Formula  Symmetry  System  Functional  Remark  Result
trigonal Ta5Nb3C2N2  P3m1, trigonal  -  HISS  -  near-Fermi-level density of states (DOS, window half-width ≈ 0.4 eV) 0.318 states/eV per atom
tetragonal MnPb2  I4/mcm, tetragonal  -  TASK  not the ground state  near-Fermi-level density of states (DOS, window half-width ≈ 0.4 eV) 0.490 states/eV per atom; near-EF spin polarization -33.12 %; maximum atom-resolved spin moment 4.114 μB
In2Ir2O7  Fd-3m  -  r2SCAN meta-GGA  -  near-Fermi-level density of states (DOS, window half-width ≈ 0.4 eV) 0.607 states/eV per atom; polycrystalline shear modulus in the Voigt-Reuss-Hill approximation 93.95 GPa; E_Hill 246.1 GPa; elastic stiffness c11 356.0 GPa; elastic stiffness c12 145.1 GPa; elastic stiffness c44 86.98 GPa
Ru2Al3  I4/mmm  Pd substituting for Ru, 1 in 18  r2SCAN+SOC  -  near-Fermi-level density of states (DOS, window half-width ≈ 0.4 eV) 0.257 states/eV per atom
orthorhombic NbW3Mo8  Cmmm, orthorhombic  vanadium atom occupying a Mo lattice site (next to 6 Mo and 2 Nb), 12.5% V substitution  optB88-vdW  -  near-Fermi-level density of states (DOS, window half-width ≈ 0.4 eV) 0.567 states/eV per atom
Ca2Rh3P  R-3m  neutral P vacancy, 24-atom cell  HSE06 hybrid DFT  -  near-Fermi-level density of states (DOS, window half-width ≈ 0.4 eV) 0.342 states/eV per atom
tetragonal Rh2CoAl4  P4/mmm, tetragonal  neutral Rh on the Co site, 28-atom host supercell  r2SCAN+rVV10  -  near-Fermi-level density of states (DOS, window half-width ≈ 0.4 eV) 0.407 states/eV per atom
orthorhombic W2Ru5Co  Amm2, orthorhombic  Ta atom occupying a W lattice site (site 1 of 2), substituted fraction x = 1/8  r2SCAN meta-GGA  -  near-Fermi-level density of states (DOS, window half-width ≈ 0.4 eV) 0.936 states/eV per atom
monoclinic Ni8Cu3  C2/m, monoclinic  neutral interstitial N atom, 33-atom host supercell  DFT (PBEsol)  -  near-Fermi-level density of states (DOS, window half-width ≈ 0.4 eV) 1.338 states/eV per atom; near-EF spin polarization -38.18 %; cell spin magnetic moment 8.812 μB; maximum atom-resolved spin moment 0.587 μB
monoclinic RuCu4Al5  Cm, monoclinic  neutral interstitial H atom, 30-atom host supercell  OFR2  -  near-Fermi-level density of states (DOS, window half-width ≈ 0.4 eV) 0.306 states/eV per atom
monoclinic Mg6AuZn  C2/m, monoclinic  Cd atom occupying an Au lattice site, substituted fraction x = 1/4  MS-B86bl  -  near-Fermi-level density of states (DOS, window half-width ≈ 0.4 eV) 0.340 states/eV per atom
FeCoPd4Ni10  C2/m  -  HSE06 hybrid DFT  doubtful: the cells may be in different spin or electronic states, so their differences needn't come from the stated change  near-Fermi-level density of states (DOS, window half-width ≈ 0.4 eV) 0.344 states/eV per atom; near-EF spin polarization -40.37 %